DFT results

An inhibitor layer of trichloro(propyl)silane (bound by Si(nPr)Cl3 → SiC3H7Cl2* + Cl*) on bare TiN(100) (1.78 nm² cell) was studied in r2SCAN+rVV10 (remark: this method missed its lab check on layers' densities and losses; its electronic state is in doubt), where its saturation coverage, until sites run out or further molecules gain over 0.7 eV less than the first equals 1.7 molecules per nm².